According to r2SCAN with semicore states, a Ga atom (bonded to 4 O at 1.84 to 1.87 Å) (the 2nd highest in coupling of 3 such) in glassy InGaZnO4 (sample 8, generated by quenching, no defect introduced) (remark: such values missed their lab check; a learned potential made the glass) has a ⁷¹Ga quadrupolar coupling constant C_Q of 10.8 MHz.